Simulation summary

| Compound | Symmetry | System | Theory | Remark | Result |
|---|---|---|---|---|---|
| elementary step SiH₃CH₃* + * → CH₃* + SiH₃* on Si-terminated CoSi₂(111) | - | - | harmonic transition-state theory on optB88-vdW//rev-vdW-DF2 | the same calculation in rev-vdW-DF2 missed its lab check on barriers | log10(k_f/s⁻¹) at 200 °C -7.2; log10(k_f/s⁻¹) at 300 °C -3.9; log10(k_f/s⁻¹) at 400 °C -1.6; common logarithm of the rate constant of the back reaction in s⁻¹ per site, at 300 °C and unit coverages -7.9; log10 of the probability of reaction per surface impingement from the gas at 300 °C -15.9 |
| aqueous cleavage of the Si-Si bond of SiF-Si at a corner of a ten-atom cage cut from silicon and capped with H, as on a (111) face (a cluster model of silicon) by F⁻ | - | 3 further explicit waters, etchant at 1 mol/L, associative path | ωB97M-V/SMD//B3LYP-D4 | this method missed its lab check; rough, as its top isn't a saddle; B3LYP-D4 and ωB97M-V disagree, so the saddle may be misplaced | Gibbs free energy barrier at 25 °C (largest rise from the reactants or any preceding minimum) 69.8 kJ mol⁻¹; log₁₀(k_TST/s⁻¹) per bond (25 °C, [etchant] = 1 M) 0.6; dilute-limit log k at 25 °C (k = second-order Eyring rate constant per bond in M⁻¹ s⁻¹) 0.6 |
| a single Ir adatom on bare AlN(10-10) | - | - | HSE06//r2SCAN+rVV10 | the same calculation in r2SCAN+rVV10 missed its lab check on barriers; assumes that the spin changes freely along the path | adatom migration barrier for hopping in the most favourable direction 0.254 eV; hopping barrier in the direction with the second-lowest diffusion barrier 1.582 eV |
| rock-salt TiN | Fm-3m | r2SCAN structure | LAK + Boltzmann transport with a constant mean free path | not checked against measurements | transverse orbital magnetoresistance Δρ/ρ at Bλ = 100 T nm (averaged over three axes) 0.24 %; transverse orbital magnetoresistance Δρ/ρ at Bλ = 1000 T nm (averaged over three axes) 7.8 %; longitudinal Lorentz-force magnetoresistance Δρ/ρ_0 (three-axis mean, B × mean free path = 100 T nm) 0.10 %; longitudinal Lorentz-force magnetoresistance Δρ/ρ_0 (three-axis mean, B × mean free path = 1000 T nm) 2.0 % |